benzaldehyde adsorbed on amorphous SiO2 with 4.1 OH per nm², undissociated, 0.69 molecules/nm² / r²SCAN+rVV10 (remark: this method missed its lab check; one small patch, and a learned potential made the glass; the surface is metastable, as it has a lower form; at best metastable, as a reacted form is lower in r2SCAN+rVV10) / adsorption energy (negative if bound) -1.34 eV